DFT results

With r2SCAN+rVV10, we obtain for the SiH3(NiPr2) + bare wurtzite ZnO(10-10) system (coverage 0.75 per nm², intact) (remark: at best metastable, as a reacted form is lower in r2SCAN+rVV10) a min. d(N–Zn), adsorbate N to surface Zn of 2.20 Å, a largest change in Si-N bond length on adsorption of 0.064 Å, a largest change in C-N bond length on adsorption of 0.054 Å and a largest change in Si-H bond length on adsorption of 0.018 Å.